Computed values

We ran r2SCAN on an O atom (bonded to 2 In and 1 Ga; to 2 In, 1 Ga and 1 Zn without the defect; 2.44 Å from the defect) at interstitial H (charge +1; as a hydroxyl; nearest metals In at 2.4 Å, In at 2.5 Å, In at 2.6 Å, Ga at 3.1 Å and In at 3.1 Å) in amorphous phase of In-Ga-Zn-O with 3:1:1 cation stoichiometry (remark: not checked against measurements; a learned potential made the glass; without the cell's charged background, about 0.2 eV higher per unit of positive charge; with the core hole its sign may differ) and found that its initial-state O 1s binding-energy shift (relative to its element's mean in the defect-free film) is 0.42 eV and its initial-state O 1s binding-energy shift (relative to the same atom without the defect) is 0.01 eV.
When an O atom (bonded to 3 In; 3.80 Å from the defect) at interstitial H (charge -1; as a hydroxyl; nearest metals Zn at 2.4 Å, Ga at 2.6 Å, In at 2.6 Å, In at 2.7 Å and Ga at 2.9 Å) in low-density amorphous InGaZnO4 (5.24 g/cm³) is calculated with r2SCAN (remark: not checked against measurements; a learned potential made the glass; metals trap two of the electrons, and in HSE06 such forms are almost never as stable as charge +1; without the cell's charged background, about 0.2 eV higher per unit of positive charge; with the core hole its sign may differ), the initial-state O 1s binding-energy shift (relative to its element's mean in the defect-free film) is -0.65 eV and the initial-state O 1s binding-energy shift (relative to the same atom without the defect) is -0.08 eV.